AlCo2Cu2 (Imm2, No. 44) by EAM (force field) (remark: doubtful: it relaxed to a cell whose proportions differ from the given one's by over 8%) → cell volume per atom 12 A^3/atom
ZrTi5C2N2 (C2) by PBEsol → computed band gap Eg 0.0 eV
ordered Ta0.5Nb0.5Ge2 (F222, No. 22) by LDA (remark: doubtful: it includes the strain energy of another functional's geometry) → formation energy from the elements -0.3 eV per atom
Pb2STe (Pm) by GLLB-SC → conduction-band effective mass 0.83 m0
CHf3N3Ti (P4mm, No. 99), +2% biaxial strain in the (110) plane by r2SCAN → strain perpendicular to the (110) plane -0.853 %
BCrRu (Pmma, No. 51) by PBE → net magnetization 0.0 μ_B/atom
C3GeSi4 (Cm, No. 8), +1.5% uniaxial strain along [010] by PBE → longest center-to-vertex distance in the Si coordination polyhedron 2.111 Å, average lateral strain -0.385 %
HfTi5N6 (P2/m), -1.2% biaxial strain in the (001) plane by GFN1-xTB (tight binding) → strain-induced change in total energy 3.020 meV per atom, ⟨σ∥⟩ (tension positive) -5.018 GPa